DFT results

Al₂Ga₅P₃Sb₄ (space group R3m, rhombohedral), -1.5% biaxial strain in the (0001) plane | r²SCAN | lowest optical phonon at the zone centre (negative if imaginary) 30.98 cm⁻¹
ZnCuGaAl (space group Cmme) | PET-OMat-S (machine-learned potential) (remark: doubtful: it relaxed to a cell whose proportions differ from the given one's by over 8%) | lowest optical phonon at the zone centre (negative if imaginary) 29.47 cm⁻¹
ZrTiCSe (space group R3m) | PET-OMat-S (machine-learned potential) | lowest optical phonon at the zone centre (negative if imaginary) 184.8 cm⁻¹
In2Ga3P3Te3 (space group Pmm2) | MACE-MPA-0 (machine-learned potential) | lowest optical phonon at the zone centre (negative if imaginary) 32.62 cm⁻¹
Mg₂GeSe₄ (space group Fd-3m, cubic), at 4.5 GPa | PET-MAD-S 1.6 (machine-learned potential) | lowest optical phonon at the zone centre (negative if imaginary) 61.16 cm⁻¹
InLuCsF₇ (space group Amm2, orthorhombic) | SevenNet-0 (machine-learned potential) | lowest optical phonon at the zone centre (negative if imaginary) 52.36 cm⁻¹
In₄P₃As (space group P3m1, trigonal), +2.4% uniaxial strain along [0001], other dimensions held | PET-MAD-S 1.6 (machine-learned potential) | lowest optical phonon at the zone centre (negative if imaginary) 43.08 cm⁻¹
Cd₂Pb₄S₃Se₃ (space group C2/m, monoclinic) | MACE-MPA-0 (machine-learned potential) | lowest optical phonon at the zone centre (negative if imaginary) -43.82 cm⁻¹
ZnAuNiY (space group R3m, rhombohedral) | SevenNet-l3i5 (machine-learned potential) | lowest optical phonon at the zone centre (negative if imaginary) 94.81 cm⁻¹
AlBP₂ (space group Pmn2₁, orthorhombic) | GGA-PBEsol | lowest optical phonon at the zone centre (negative if imaginary) 85.76 cm⁻¹ | mean lattice thermal conductivity at 300 K 59.99 W/(m K) | mean lattice thermal conductivity at 300 K with a single isotope of each element 60.82 W/(m K)
HfTi2Ga3 (space group P-3m1) | GGA-PBEsol | lowest optical phonon at the zone centre (negative if imaginary) 93.96 cm⁻¹
InZnRh₂ (space group P4/mmm, tetragonal), +2% biaxial strain in the (110) plane, other dimensions held | HSE | lowest optical phonon at the zone centre (negative if imaginary) 116.8 cm⁻¹
K₄TeSe (space group P4/mmm, tetragonal) | vdW-DF-cx | lowest optical phonon at the zone centre (negative if imaginary) 65.23 cm⁻¹
CoFeSrSi₂ (space group I-4m2, tetragonal), +2.25% biaxial strain in the (001) plane, other dimensions held | GGA-PBEsol | lowest optical phonon at the zone centre (negative if imaginary) 145.7 cm⁻¹
ZnV2O6 (space group C2) | GGA-PBEsol | lowest optical phonon at the zone centre (negative if imaginary) 54.54 cm⁻¹ | mean electronic relative permittivity 4.610 | long-wavelength refractive index (mean over directions) 2.147
CdSe (space group Fm-3m), -2.4% biaxial strain in the (110) plane | HSE | lowest optical phonon at the zone centre (negative if imaginary) 78.43 cm⁻¹
RuB (space group P-6m2, hexagonal), +3.6% biaxial strain in the (11-20) plane | HSE | lowest optical phonon at the zone centre (negative if imaginary) 467.9 cm⁻¹
CaNa₂GeCl₆ (space group R3, rhombohedral), -0.75% biaxial strain in the (0001) plane | r²SCAN | lowest optical phonon at the zone centre (negative if imaginary) 78.11 cm⁻¹ | mean electronic relative permittivity 3.116 | long-wavelength refractive index (mean over directions) 1.765 | birefringence (extraordinary less ordinary index) 0.011
AuLiCs₂F₆ (space group I4/mmm, tetragonal), +4.5% shear strain between [110] and [001] | GGA-PBEsol | lowest optical phonon at the zone centre (negative if imaginary) 53.07 cm⁻¹ | mean electronic relative permittivity 2.766 | long-wavelength refractive index (mean over directions) 1.663
GaInMo₂O₈ (space group Imm2, orthorhombic) | r²SCAN | lowest optical phonon at the zone centre (negative if imaginary) 84.88 cm⁻¹
Al₃Cu₂Sr (space group P6/mmm, hexagonal) | GGA-PBEsol | lowest optical phonon at the zone centre (negative if imaginary) 111.0 cm⁻¹
Zn₂AuGe (space group P6₃/mmc, hexagonal) | SevenNet-l3i5 (machine-learned potential) | lowest optical phonon at the zone centre (negative if imaginary) -52.11 cm⁻¹
Mo₅Ta (space group P2/m, monoclinic), -2% uniaxial strain along [100] | GGA-PBEsol (remark: doubtful: it relaxed to a cell whose proportions differ from the given one's by over 8%) | lowest optical phonon at the zone centre (negative if imaginary) 157.6 cm⁻¹
AlK₃P₂ (space group Ibam, orthorhombic) | HSE | lowest optical phonon at the zone centre (negative if imaginary) 64.52 cm⁻¹
PbTi (space group Cmcm, orthorhombic) | PET-MAD-S 1.6 (machine-learned potential) | lowest optical phonon at the zone centre (negative if imaginary) 69.92 cm⁻¹
Cd₄BeSe₃Te₂ (space group Imm2, orthorhombic), at 3 GPa | GGA-PBEsol | lowest optical phonon at the zone centre (negative if imaginary) 19.25 cm⁻¹
BaNi2Cd (space group R-3m) | MACE-MPA-0 (machine-learned potential) | lowest optical phonon at the zone centre (negative if imaginary) 51.11 cm⁻¹
BaSrCdAs2 (space group Cmc21), -1% biaxial strain in the (001) plane | HSE | lowest optical phonon at the zone centre (negative if imaginary) 62.28 cm⁻¹
SrScGa (space group P4/nmm) | PET-OMAD-S (machine-learned potential) | lowest optical phonon at the zone centre (negative if imaginary) 81.93 cm⁻¹
PbSi4O9 (space group C2) | MACE-MPA-0 (machine-learned potential) | lowest optical phonon at the zone centre (negative if imaginary) 47.40 cm⁻¹
CdPd₂Pt₂ (space group Immm, orthorhombic) | r²SCAN | lowest optical phonon at the zone centre (negative if imaginary) 66.69 cm⁻¹
Ti2Ru (space group P-3m1) | MACE-MPA-0 (machine-learned potential) | lowest optical phonon at the zone centre (negative if imaginary) 156.4 cm⁻¹